{"formula": "wurtzite-type ZnO with sodium substituted on 16.7% and aluminum on 16.7% of the cation sites", "case": "fully relaxed Zn32Na8Al8O48 supercell, one special quasi-random structure", "xc": "r2SCAN+rVV10", "remark": "not checked against measurements", "a lattice parameter [angstrom]": 3.255, "c [angstrom]": 5.173}
{"formula": "polar orthorhombic (Pca21) ZrO2 with Sc on 6.25% of the cation sites and Nb on 6.25% of the cation sites", "case": "stress-free, one quasi-random Zr28Sc2Nb2O64 cell", "xc": "DFT (LDA)", "remark": "not checked against measurements", "a lattice parameter [angstrom]": 5.201, "unit-cell parameter b [angstrom]": 4.999, "c [angstrom]": 5.018}
{"formula": "180° DW on (10-10) in wurtzite-type Al0.333Sc0.333Ga0.333N", "case": "inversion domain boundary of zigzag IDB* type, one randomly generated alloy arrangement with 216 sites", "xc": "r2SCAN+rVV10", "monodomain lattice parameter a [angstrom]": 3.274, "c-axis lattice parameter (single domain) [angstrom]": 5.120}
{"formula": "ScNi2Si2", "sg": "I4/mmm", "xc": "DFT-r2SCAN", "unit-cell parameter a [angstrom]": 3.792, "lattice constant c [angstrom]": 9.533, "observed": "a = 3.806, c = 9.579 Å (tetragonal)"}
{"formula": "polar orthorhombic (Pca21) Hf0.5Zr0.5O2 with Er on 18.8% of the cation sites and compensating vacancies on 4.69% of the O sites", "case": "stress-free, one quasi-random Hf13Zr13Er6O61 cell", "xc": "DFT (LDA)", "remark": "not checked against measurements; the polar phase is strongly distorted; a more distorted form of the stress-free polar phase is lower", "a lattice parameter [angstrom]": 5.174, "unit-cell parameter b [angstrom]": 5.072, "c [angstrom]": 5.071}
{"formula": "polar orthorhombic (Pca21) Hf0.5Zr0.5O2 with Zn on 6.25% of the cation sites and compensating vacancies on 3.12% of the O sites", "case": "stress-free, one quasi-random Hf15Zr15Zn2O62 cell", "xc": "DFT-PBEsol", "remark": "not checked against measurements", "a lattice parameter [angstrom]": 5.219, "unit-cell parameter b [angstrom]": 5.038, "c [angstrom]": 5.073}
{"formula": "a random fcc Cu0.667Zn0.333 alloy", "xc": "DFT-r2SCAN", "a0 [angstrom]": 3.647, "average bond length between copper atoms [angstrom]": 2.571, "⟨d(Cu-Zn)⟩ [angstrom]": 2.574, "average bond length between zinc atoms [angstrom]": 2.638}
{"formula": "oxygen-deficient, yttrium-doped HfO2 in the polar Pca21 structure (compensating vacancies on 1.56% of O sites, dopants on 6.25% of cation sites and filling adjacent cation layers one by one along the c axis)", "case": "no applied stress or strain, modeled with a Hf30Y2O63 cell", "xc": "DFT-HSE06", "remark": "not checked against measurements", "a lattice parameter [angstrom]": 5.253, "unit-cell parameter b [angstrom]": 5.052, "c [angstrom]": 5.086}
{"formula": "SrTiO3 (perovskite)", "case": "(110) film clamped to the lattice of BaSnO3, space group Cc, pseudocubic axes a ≤ b", "xc": "r2SCAN+rVV10", "remark": "not checked against measurements", "unit cell parameter a [angstrom]": 3.963, "b lattice parameter [angstrom]": 3.963, "lattice constant c [angstrom]": 4.121, "Vf.u. [Å³]": 64.49, "average cation–anion–cation bond angle between linked octahedra [deg]": 166.2, "maximum angular distortion of the unit cell from 90° [deg]": 4.7}
{"formula": "superlattice built from repeated rutile TiO2/ZrO2 (110) bilayers", "case": "space group P-1, 2 cation layers alternating with 1, stress-free, rutile prototype axes with b ≥ a", "xc": "DFT (LDA)", "remark": "not checked against measurements; the rutile cell can't hold a distortion that may lower it", "unit cell parameter a [angstrom]": 4.658, "b lattice parameter [angstrom]": 4.673, "lattice constant c [angstrom]": 3.047, "Vf.u. [Å³]": 33.15, "maximum angular distortion of the unit cell from 90° [deg]": 1.4}
{"formula": "scandium-doped AlN, hexagonal BN-like polymorph with planarity enforced, 41.7% cation-site doping", "case": "epitaxially strained to the (0001) plane of the wurtzite phase at -1% biaxial strain, single Al28Sc20N48 SQS", "xc": "r2SCAN+rVV10", "remark": "not checked against measurements", "a lattice parameter [angstrom]": 3.275, "c [angstrom]": 4.530}
{"formula": "layered hexagonal phase of Al0.75Sc0.25N with germanium on 18.8% of the cation sites and a compensating cation-vacancy concentration of 6.25% of those sites, constrained to stay flat", "case": "fully relaxed Al24Sc12Ge9N48 supercell, one special quasi-random structure", "xc": "DFT-PBEsol", "remark": "not checked against measurements", "a lattice parameter [angstrom]": 3.410, "c [angstrom]": 4.309}
{"formula": "gadolinium-doped Al0.83Sc0.17N, hexagonal BN-like polymorph with planarity enforced, 8.33% cation-site doping", "case": "fully relaxed Al36Sc8Gd4N48 supercell, one special quasi-random structure", "xc": "DFT-r2SCAN", "remark": "not checked against measurements", "a lattice parameter [angstrom]": 3.425, "c [angstrom]": 4.347}
{"formula": "perovskite SrTiO3 with 1 Y and 1 Ta both substituting for Ti per 8 formula units", "case": "zero-stress geometry in P1, lowest-energy atomic arrangement found, axes chosen so that apc ≤ bpc ≤ cpc", "xc": "DFT-PBEsol", "remark": "not checked against measurements", "unit cell parameter a [angstrom]": 3.948, "b lattice parameter [angstrom]": 3.950, "lattice constant c [angstrom]": 3.979, "Vf.u. [Å³]": 62.06, "average cation–anion–cation bond angle between linked octahedra [deg]": 162.8, "maximum angular distortion of the unit cell from 90° [deg]": 0.1}
{"formula": "wurtzite-type AlN with calcium substituted on 8.33% and hafnium on 8.33% of the cation sites", "case": "(0001) epitaxial film, 0% biaxial strain, alloy modeled by one Al40Ca4Hf4N48 SQS", "xc": "DFT-PBEsol", "remark": "not checked against measurements", "a lattice parameter [angstrom]": 3.210, "c [angstrom]": 5.044}
{"formula": "magnesium-doped ZnO, hexagonal BN-like polymorph with planarity enforced, 66.7% cation-site doping", "case": "epitaxially strained to the (0001) plane of the wurtzite phase at -1% biaxial strain, single Mg32Zn16O48 SQS", "xc": "r2SCAN+rVV10", "remark": "not checked against measurements", "a lattice parameter [angstrom]": 3.225, "c [angstrom]": 4.540}